Crystal	Space group	Case	Method	Remark	Result
CoSi2	Fm-3m	substitutional W impurity at the Si site	optB86b-vdW on r²SCAN geometries	not checked against measurements	solution energy (against bulk W and bulk Si) 0.93 eV
Al2Cu	I4/mcm	substitutional Hf impurity at the Cu site, rich limits from the elemental reference phases or the onset of spontaneous vacancy formation, neglecting secondary compound phases	RPBE on r²SCAN geometries	not checked against measurements	solution energy (Cu-rich, Hf from bulk Hf) 1.65 eV; solution energy (Al-rich, Hf from bulk Hf) 1.20 eV
Mo	Im-3m	P trapped at a vacancy, P next to 14 Mo, including the vacancy's formation, P taken from PH3 with release of H2	PBEsol on rescaled r²SCAN geometries	not checked against measurements	solution energy (without zero-point energy) -0.40 eV; solution energy (with zero-point energy from r2SCAN) -0.60 eV
TiSi2	Fddd	F interstitial, ground-state site, F source gas: F2	RPBE on rescaled r²SCAN geometries	not checked against measurements	solution energy (without zero-point energy) 0.35 eV; solution energy (with zero-point energy from r2SCAN) 0.37 eV
W_i in amorphous W2C	-	atom relaxed after insertion at the largest voids, unweighted mean over sites	PBEsol on r²SCAN geometries	not checked against measurements; a learned potential made the glass; the glass settled further at some sites	solution energy (against bulk W) 0.95 eV
K_i in amorphous Zn2SiO4	-	q = +1, EF = Eg/2 above the VBM, average of the lowest-energy sites of all cells	r²SCAN+rVV10 on r²SCAN geometries	not checked against measurements; a learned potential made the glass	solution energy (against bulk K) -2.81 eV; solution energy (against a free K atom) -3.73 eV
WSi2	I4/mmm	substitutional Cu impurity at the W site, rich limits from the elemental reference phases or the onset of spontaneous vacancy formation, neglecting secondary compound phases	optB86b-vdW on r²SCAN geometries	not checked against measurements; may not be converged with the cell's size	solution energy (W-rich, Cu from bulk Cu) 2.79 eV; solution energy (Si-rich, Cu from bulk Cu) 1.87 eV
porous methylated silica glass (SiCOH) containing two CH3 groups per three Si (modeled by Si27C18O45H54)	-	one Xe atom, min.-energy site, 1 cell, d(center–nearest atom) = 2.95 Å in pristine glass, min. contact d(Xe···H) = 3.23 Å	PBE0-D3(BJ) on r²SCAN+rVV10 geometries	not checked against measurements; the glass is a bond-switching model	solution energy (from the free gas, negative if bound) -0.34 eV
K_i in amorphous Ti42C17N41	-	atom relaxed after insertion at the largest voids, unweighted mean over sites	PBEsol on r²SCAN geometries	not checked against measurements; a learned potential made the glass	solution energy (against bulk K) 0.81 eV
ZrN	Fm-3m	Ti on Zr's site	optB86b-vdW on r²SCAN geometries	not checked against measurements	solution energy (against bulk Ti and bulk Zr) 0.44 eV
single Sr atom inserted into an amorphous SiN:H network with 20 at.% H	-	q = +2, EF = Eg/2 above the VBM, average of the lowest-energy sites of all cells	PBEsol on r²SCAN geometries	not checked against measurements; the glass is a bond-switching model; the guest binds to a flaw of the glass in some cells	solution energy (against bulk Sr) -1.72 eV; solution energy (against a free Sr atom) -3.53 eV
OSG network (SiCOH) of composition Si22C22O33H66 with as many CH3 groups as silicon atoms	-	one N2 molecule, min.-energy site, 1 cell, d(center–nearest atom) = 2.29 Å in pristine glass, min. contact d(N···H) = 2.69 Å	PBE0-D3(BJ) on r²SCAN+rVV10 geometries	not checked against measurements; the glass is a bond-switching model	solution energy (from the free gas, negative if bound) -0.19 eV
Ni2Si	Pnma	bound O–vacancy pair, with the vacancy on the Si site,, O with 1 Si and 4 Ni neighbors, incl. Si vacancy formation, μ_O from H2O with H2 as product, μ_Si from pure Si	r²SCAN+rVV10 on rescaled r²SCAN geometries	not checked against measurements	solution energy (without zero-point energy) 3.90 eV; solution energy (with zero-point energy from r2SCAN) 3.69 eV
amorphous SiO2 with one OH group per six Si atoms (Si36O75H6 model)	-	one HF molecule, min.-energy site, 1 cell, d(center–nearest atom) = 2.51 Å in pristine glass, min. contact d(H···O) = 1.81 Å	PBE0-D3(BJ) on r²SCAN+rVV10 geometries	not checked against measurements; the glass is a bond-switching model	solution energy (from the free gas, negative if bound) -0.47 eV
Co	Fm-3m	O interstitial, FM, ground-state site, O–Co CN = 6, μ_O from H2O less the released H2	r²SCAN on rescaled RPBE geometries	the same calculation in RPBE missed its lab check on heats of solution; this functional tends to overestimate metals' moments	solution energy (without zero-point energy) 2.19 eV; solution energy (with zero-point energy from RPBE) 1.97 eV
interstitial Ru in a-SiCN:H with 21 at.% H	-	q = +3, EF = Eg/2 above the VBM, average of the lowest-energy sites of all cells	PBEsol on r²SCAN geometries	not checked against measurements; the glass is a bond-switching model; the guest binds to a flaw of the glass in some cells; the glass settled further in some cells; this method may prefer other sites	solution energy (against bulk Ru) 5.21 eV; solution energy (against a free Ru atom) -2.55 eV
AlRu	Pm-3m	H interstitial, lowest-energy site, H coordinated by 2 Ru and 2 Al, relative to gas-phase H2	r²SCAN+rVV10 on rescaled r²SCAN geometries	not checked against measurements	solution energy (without zero-point energy) 0.32 eV; solution energy (with zero-point energy from r2SCAN) 0.43 eV
Cu_i in amorphous GeO2	-	q = -1, EF = Eg/2 above the VBM, average of the lowest-energy sites of all cells	HSE06 on r²SCAN geometries	not checked against measurements; a learned potential made the glass	solution energy (against a free Cu atom) -0.07 eV
W	Im-3m	substitutional Ru atom	r2SCAN	not checked against measurements	solution energy (against bulk Ru) 0.87 eV
Ta2C	P-3m1	substitutional Co impurity at the Ta site	PBEsol on r²SCAN geometries	not checked against measurements	solution energy (against bulk Co and bulk Ta) 2.52 eV
Ta2N	P-31m	interstitial Si	optB86b-vdW on r²SCAN geometries	not checked against measurements; it pushes an atom of N off its site	solution energy (against bulk Si) 4.20 eV
VN	P-6m2	Cu on N's site	RPBE on r²SCAN geometries	not checked against measurements	solution energy (against bulk Cu and N2) 7.88 eV
Ta4N3	I4/mmm	Ni on N's site, an ordered alloy, the lowest of the inequivalent sites	PBEsol on r²SCAN geometries	not checked against measurements	solution energy (against bulk Ni and N2) 4.95 eV
Ti5Si3	P63/mcm	Ni on Ti's site, the lowest of the inequivalent sites, rich limits set by the pure elements or spontaneous vacancies, ignoring other compounds	PBEsol on r²SCAN geometries	not checked against measurements; a lower electronic state may exist	solution energy (Ti-rich, Ni from bulk Ni) 0.89 eV; solution energy (Si-rich, Ni from bulk Ni) -0.45 eV